Computed values

| Compound | Symmetry | System | Theory | Remark | Result |
|---|---|---|---|---|---|
| MgWRh₂ | P4/mmm | under biaxial strain of +3% in the (100) plane | PET-OMAD-S (machine-learned potential) | - | lowest Γ-point phonon frequency excluding acoustic modes (imaginary reported as negative) 123.7 1/cm |
| SrTaN₂ | R-3m | - | BEEF-vdW | - | E_form -1.0 eV atom⁻¹ |
| Mg₃Cd₄S₅Se₂ | R3m | - | r2SCAN | - | volume 25 Å³/atom |
| SrCaMgS₃ | C2/c | in the SrCaMgSe₃ lattice | GW (G0W0 from r2SCAN) | - | calculated smallest valence-to-conduction band gap at the same k-point 4.061 eV |
| PdAuIn₂ | P4/mmm | in the PdNiIn₂ lattice | r2SCAN | - | N(E) within ~0.2 eV of E_F 0.235 states/eV per atom; average Fermi velocity 11.66 10⁵ m/s; isotropically averaged Drude plasma energy 8.034 eV; free-carrier plasma energy in the ab plane 8.108 eV; bare c-axis plasma frequency ω_p,c 7.882 eV; orientation-averaged ρλ product 10.48 10⁻¹⁶ Ω m² |
| Ca₂TeF₂ | I4/mmm | - | PET-MAD-S 1.6 (machine-learned potential) | - | modulus of rigidity (Hill average) 34.45 GPa; Young's modulus (Voigt–Reuss–Hill average) 86.05 GPa; second-order elastic constant C11 146.1 GPa; second-order elastic constant C12 3.10 GPa; second-order elastic constant C13 28.92 GPa; second-order elastic constant C33 101.7 GPa |
| BaScSiF | P4/nmm | - | HSE06 | - | lowest Γ-point phonon frequency excluding acoustic modes (imaginary reported as negative) 61.39 1/cm |
| B2 NiMn | Pm-3m | - | vdW-DF-cx | - | net magnetization 2.2 μB/atom |
| NiPtCu₈ | P2/m | - | SevenNet-l3i5 (machine-learned potential) | - | lowest Γ-point phonon frequency excluding acoustic modes (imaginary reported as negative) 50.19 1/cm |
| In2Al5P3As4 | R3m | -3% uniaxial strain along [0001] | GFN1-xTB (tight binding) | - | volume 22 Å³/atom |
| Rb₃LaF₆ | C2/m | - | HSE06 | - | calculated band gap 7.8 eV |
| K₂CdSiSe₄ | I-42m | in the K₂CdSiTe₄ lattice | HSE06 | - | ⟨d_NN⟩ 2.703 Å; average distance from the Se site to its 2 nearest neighbors 2.553 Å |
| CuAgZnIn | F-43m | - | PBEsol | - | N(E) within ~0.2 eV of E_F 0.184 states/eV per atom; second-order elastic constant C11 102.9 GPa; second-order elastic constant C12 104.9 GPa; second-order elastic constant C44 32.60 GPa |
| Hf₃W₂ | R-3m | in the Ta₃W₂ lattice | HSE06 | - | N(E) within ~0.2 eV of E_F 0.571 states/eV per atom |
| Rb3K3TeS2Se3 | R3 | -0.75% uniaxial strain along [1-100] | PBEsol | without LO-TO splitting | highest phonon wavenumber at q = 0 (without LO–TO splitting) 358 1/cm |
| Ga₃InAs₂Sb₂ | Pmm2 | - | LDA+SOC | without LO-TO splitting | highest phonon wavenumber at q = 0 (without LO–TO splitting) 244 1/cm |